First-principles data

tetragonal Ca$_{2}$AuMg (P4/mmm)
functional: BLYP
second-order elastic constant C$_{13}$: 30.19 GPa
second-order elastic constant C$_{33}$: 51.56 GPa
second-order elastic constant C$_{44}$: 28.16 GPa
isotropic Poisson ratio (VRH): 0.285
polycrystalline longitudinal sound velocity: 3.619 km s⁻¹
polycrystalline shear wave velocity: 1.985 km s⁻¹

tetragonal RuNiGe$_{2}$ (P4/mmm)
functional: GGA-PBEsol
second-order elastic constant C$_{13}$: 157.0 GPa
second-order elastic constant C$_{33}$: 265.3 GPa
second-order elastic constant C$_{44}$: 39.34 GPa
intraband plasma frequency ω$_{p}$ (isotropic average): 5.335 eV
ħω_p,ab: 5.693 eV
Drude ħω_p (c-axis component): 4.538 eV

Li2SrTiO4 (I-42m)
functional: PBEsol+D3(BJ)
second-order elastic constant C$_{13}$: 52.63 GPa
second-order elastic constant C$_{33}$: 130.0 GPa
second-order elastic constant C$_{44}$: 33.31 GPa
isotropic Poisson ratio (VRH): 0.299
polycrystalline longitudinal sound velocity: 6.243 km s⁻¹
polycrystalline shear wave velocity: 3.343 km s⁻¹

trigonal ZrGe$_{2}$O$_{6}$ (P$\bar{3}$1m)
functional: r²SCAN
second-order elastic constant C$_{13}$: 156.5 GPa
second-order elastic constant C$_{33}$: 324.5 GPa
second-order elastic constant C$_{44}$: 149.8 GPa
isotropic Poisson ratio (VRH): 0.273
polycrystalline longitudinal sound velocity: 8.302 km s⁻¹
polycrystalline shear wave velocity: 4.641 km s⁻¹

Be3MgS3Se (P3m1)
functional: GGA-PBEsol
second-order elastic constant C$_{13}$: 40.09 GPa
second-order elastic constant C$_{33}$: 180.2 GPa
second-order elastic constant C$_{44}$: 24.69 GPa
isotropic Poisson ratio (VRH): 0.295
polycrystalline longitudinal sound velocity: 6.788 km s⁻¹
polycrystalline shear wave velocity: 3.663 km s⁻¹

Cd3Zn3S2Se4 (P3m1)
functional: GGA-PBEsol
second-order elastic constant C$_{13}$: 40.69 GPa
second-order elastic constant C$_{33}$: 112.2 GPa
second-order elastic constant C$_{44}$: 17.64 GPa
isotropic Poisson ratio (VRH): 0.344
polycrystalline longitudinal sound velocity: 4.073 km s⁻¹
polycrystalline shear wave velocity: 1.988 km s⁻¹

trigonal Ba$_{2}$Au (P$\bar{3}$m1)
functional: HSE
second-order elastic constant C$_{13}$: 5.46 GPa
second-order elastic constant C$_{33}$: 16.63 GPa
second-order elastic constant C$_{44}$: 3.69 GPa
isotropic Poisson ratio (VRH): 0.291
polycrystalline longitudinal sound velocity: 1.933 km s⁻¹
polycrystalline shear wave velocity: 1.050 km s⁻¹

rhombohedral ScZnGa$_{2}$ (R$\bar{3}$m)
functional: GGA-PBEsol
second-order elastic constant C$_{13}$: 50.91 GPa
second-order elastic constant C$_{33}$: 108.9 GPa
second-order elastic constant C$_{44}$: 50.45 GPa
intraband plasma frequency ω$_{p}$ (isotropic average): 4.478 eV
ħω_p,ab: 4.315 eV
Drude ħω_p (c-axis component): 4.788 eV

trigonal NaInTe$_{2}$ (P$\bar{3}$m1)
functional: GGA-PBEsol
second-order elastic constant C$_{13}$: 16.73 GPa
second-order elastic constant C$_{33}$: 47.55 GPa
second-order elastic constant C$_{44}$: 12.56 GPa
isotropic Poisson ratio (VRH): 0.297
polycrystalline longitudinal sound velocity: 3.073 km s⁻¹
polycrystalline shear wave velocity: 1.652 km s⁻¹

Cd2Mg2SeTe3 (R3m)
functional: GGA-PBEsol
second-order elastic constant C$_{13}$: 28.23 GPa
second-order elastic constant C$_{33}$: 65.24 GPa
second-order elastic constant C$_{44}$: 10.74 GPa
isotropic Poisson ratio (VRH): 0.356
polycrystalline longitudinal sound velocity: 3.486 km s⁻¹
polycrystalline shear wave velocity: 1.646 km s⁻¹

Sr4BaS5 (I4/mmm)
functional: GGA-PBEsol
second-order elastic constant C$_{13}$: 18.36 GPa
second-order elastic constant C$_{33}$: 117.6 GPa
second-order elastic constant C$_{44}$: 23.82 GPa
isotropic Poisson ratio (VRH): 0.242
polycrystalline longitudinal sound velocity: 4.923 km s⁻¹
polycrystalline shear wave velocity: 2.871 km s⁻¹

rhombohedral ordered Cd$_{0.25}$Zn$_{0.75}$Se$_{0.25}$Te$_{0.75}$ (R3m)
functional: GGA-PBEsol
second-order elastic constant C$_{13}$: 30.93 GPa
second-order elastic constant C$_{33}$: 91.07 GPa
second-order elastic constant C$_{44}$: 18.48 GPa
isotropic Poisson ratio (VRH): 0.313
polycrystalline longitudinal sound velocity: 3.730 km s⁻¹
polycrystalline shear wave velocity: 1.945 km s⁻¹

In2Ga3Al2P7 (R3m)
functional: GGA-PBEsol
second-order elastic constant C$_{13}$: 41.82 GPa
second-order elastic constant C$_{33}$: 157.8 GPa
second-order elastic constant C$_{44}$: 36.94 GPa
isotropic Poisson ratio (VRH): 0.270
Vickers hardness H$_{V}$ from an empirical formula: 6.449 GPa
polycrystalline longitudinal sound velocity: 5.911 km s⁻¹

tetragonal BaSrCa$_{2}$Bi$_{2}$O (I4mm)
functional: vdW-DF3-opt2
second-order elastic constant C$_{13}$: 21.32 GPa
second-order elastic constant C$_{33}$: 64.65 GPa
second-order elastic constant C$_{44}$: 20.48 GPa
isotropic Poisson ratio (VRH): 0.232
polycrystalline longitudinal sound velocity: 3.621 km s⁻¹
polycrystalline shear wave velocity: 2.139 km s⁻¹

CdAlPSe (R3m)
functional: GGA-PBEsol
second-order elastic constant C$_{13}$: 43.73 GPa
second-order elastic constant C$_{33}$: 132.2 GPa
second-order elastic constant C$_{44}$: 24.37 GPa
isotropic Poisson ratio (VRH): 0.316
polycrystalline longitudinal sound velocity: 4.918 km s⁻¹
polycrystalline shear wave velocity: 2.550 km s⁻¹

TiSnS4 (I-4)
functional: GGA-PBEsol
second-order elastic constant C$_{13}$: 15.38 GPa
second-order elastic constant C$_{33}$: 35.92 GPa
second-order elastic constant C$_{44}$: 13.79 GPa
isotropic Poisson ratio (VRH): 0.228
polycrystalline longitudinal sound velocity: 2.916 km s⁻¹
polycrystalline shear wave velocity: 1.731 km s⁻¹